When NbTl$_2$CsSe$_4$ (I222) is calculated with r2SCAN+rVV10 shifted to the HSE06 gap, the computed onset above band gap is 0.47 eV, the onset of direct absorption at 10 per μm is 1.89 eV, the direct absorption at 589 nm is 17 per μm and the efficiency of an ideal solar cell 0.5 μm thick by direct absorption is 3.5 %.

We ran r²SCAN on Pd$_2$Rh$_3$La (P6/mmm) and found that its energy of formation is -0.43 eV/atom.

We ran r²SCAN on Ga$_3$Zn$_2$Ba$_4$ (C2/m) and found that its mean Bader basin volume (Ba) is 36.4 Å³, its mean Bader basin volume (Zn) is 24.1 Å³ and its mean Bader basin volume (Ga) is 29.5 Å³.

We ran r²SCAN on ZnRhCa$_3$ (Pmmn) and found that its elastic constant (C44) is 2.4 GPa, its elastic constant (C55) is 25.0 GPa and its elastic constant (C66) is 30.0 GPa.

When GaScY$_2$N (P4/mmm) is calculated with r²SCAN, the quadrupole coupling size (N) is 0.045 MHz and the highest NQR line (N) is 0.034 MHz.

When Bi25FeO39 (P1) is calculated with r2SCAN+U, the hole mass (at 4° from b) is 2.4 m_e, the hole mass (at 9° from the normal to the bc plane) is 3.8 m_e and the hole mass (at 10° from the normal to the ab plane) is 6.0 m_e.

When Ru$_4$NiY$_5$ (P4/mmm) is calculated with r²SCAN, the colour CIELAB (L*) is 72, the colour CIELAB (a*) is 4, the colour CIELAB (b*) is 6 and the colour CIELAB (C*) is 7.

We ran r2SCAN+rVV10 on CaIn2As2 (P63/mmc) and found that its gap slope with pressure is 102 meV/GPa, its computed gap slope with log volume is -5.66 eV, its computed least direct gap slope with log volume is -5.66 eV and its hydrostatic bulk modulus is 55.3 GPa.

We ran r2SCAN+rVV10 shifted to the HSE06 gap on C$_{12}$H$_{13}$Cl$_3$O (P2$_1$) and found that its refractive index at long wavelengths is 1.73, its electronic permittivity is 2.98, its refractive index at 589 nm is 1.76, its birefringence at long wavelengths is 0.156, its birefringence at 589 nm is 0.187 and its Abbe number is 27.

When CuIr$_2$Ti$_3$ (Cmmm) is calculated with r²SCAN (remark: metallic, and in good metals electrons carry most of the heat), the bulk over shear modulus is 2.82, the longitudinal sound speed is 5.26 km/s, the transverse sound speed is 2.58 km/s, the mean sound speed is 2.90 km/s, the Debye temperature is 353 K and the minimum lattice thermal conductivity is 0.97 W/(m K).

When Sc5Zn4In (P4/mmm) is calculated with r²SCAN, the mean Bader basin volume (Sc) is 12.6 Å³, the mean Bader basin volume (Zn) is 24.6 Å³ and the mean Bader basin volume (In) is 31.0 Å³.

When C$_5$H$_{11}$N$_3$S (P2$_1$/c) is calculated with r2SCAN+rVV10, the electrons per atom (filled shells, C 2p) is 2.7, the band centre from the valence band top (filled shells, C 2p) is -5.69 eV, the electrons per atom (filled shells, H 1s) is 0.6, the band centre from the valence band top (filled shells, H 1s) is -5.96 eV, the electrons per atom (filled shells, N 2p) is 3.8 and the band centre from the valence band top (filled shells, N 2p) is -5.11 eV.